compound & case & method & remark & ω_harm [cm⁻¹] \\
\hline
alpha-cristobalite SiO2 (101) surface carrying 4.9 × 10¹⁴ single silanols/cm² & band of the Si-O stretch of OH bonded to Ru and Si (one mode per cell) at the reacting site after the step O-Ru(C5H5)(CO)2* + H2O → O-Ru(OH)(CO)2* + CpH (earlier: RuCpEt(CO)2 binds at O-H and loses Et as C2H6), 1.6 nm² cell & r²SCAN+rVV10 & such values missed their lab check in r2SCAN+rVV10; the product may have lower forms & 833 \\